Ba3Rh7B2 in R-3m, no. 166 was studied in r²SCAN, where its bulk elastic modulus equals 113 GPa.
Ca2PtO4 in Pbam, no. 55 was studied in r²SCAN, where its bulk elastic modulus equals 132 GPa.
Within r²SCAN, ilmenite-type AgSbO3 is found to have a volumetric mass density of 6.66 g/cm3, a decomposition energy ΔEd (compound minus competing phases) of 16 meV/atom and an E_coh per atom of 3.89 eV per atom.
The (120) surface plane of pre-perovskite PbTiO3 was studied in r²SCAN, where its surface energy per unit area equals 0.47 J/m².
The (111) surface plane of ScGa in Cmcm, no. 63 was studied in r2SCAN+rVV10, where its work function φ equals 4.13 eV.
Within r²SCAN, Ti11RhB24 in R-3m, no. 166 is found to have a net magnetic moment μ of 0.00 μB per atom.
Within r²SCAN, Y2NiGaGe5 in Amm2, no. 38 is found to have a lowest E_f (antisite pair) of 0.00 eV.
Sr3Ga2O6 in R-3 was studied in r²SCAN, where its E_form equals -2.61 eV per atom.
Within r²SCAN, the (001) surface of SrCoAl4 in Pmma (no spin) is found to have a surface energy per unit area of 0.93 J/m².
Mg3In2Se6 in R-3m was studied in r2SCANh, where its E_form equals -1.15 eV per atom.
Within r2SCAN+rVV10, the (101) surface plane of Ba2MgAl7 in P-4m2, no. 115 is found to have a surface energy per unit area of 1.01 J/m².
Hf5Zr20C25O in I4, no. 79 (NSP calculation) was studied in r²SCAN, where its cell volume per atom equals 12.9 A^3/atom.